r2SCAN+D3(BJ) predicts that a neutral Nb interstitial in trigonal Hf3NbS8 (P-3m1, no. 164) (36-site supercell) (remark: doubtful: the result may have an error that comes from the set-up or the analysis) has a max. displacement of host atoms of 1.704 Å. SevenNet-0 (machine-learned potential) predicts that cubic KNaMnH6 (F-43m, no. 216) has a mean atomic volume of 13 Å³/atom. BEEF-vdW gives a substitutional Sn impurity at the Al site (site 1 of 3) in tetragonal Co4CuAl5 (P4/mmm, no. 123) (x_Sn = 4%) an average DOS within approximately ±0.4 eV of the Fermi level of 0.478 states/eV per atom. PET-OMat-S (machine-learned potential) predicts that tetragonal ordered Hf0.5Ti0.5N (I41/amd, no. 141) (remark: without LO-TO splitting) has an ω_max(Γ) of 532 cm^-1. HSE gives the (100) surface of Y4Al2O (I4/mmm) (11.4 Å film) a calculated E_gap of 0.0 eV. MACE-MPA-0 (machine-learned potential) gives a substitutional Li impurity at the Pd site in rhombohedral Sc4RhPd2In (R-3m, no. 166) (substituted fraction x = 1/8) a substitution energy E_sub of 1.6 eV. MACE-MPA-0 (machine-learned potential) gives a substitutional Cd impurity at the In site in tetragonal SrScPt2In (I-4m2, no. 119) (substituted fraction x = 1/5) a substitution energy E_sub of 0.3 eV. vdW-DF2 predicts that a substitutional Mg impurity at the Zn site (next to 3 Pt and 5 Zn) in triclinic Ca3Pt4Zn7 (P-1, no. 2) (substituted fraction x = 1/14) (remark: doubtful: it includes the strain energy of another functional's geometry) has a substitution energy E_sub of -0.5 eV.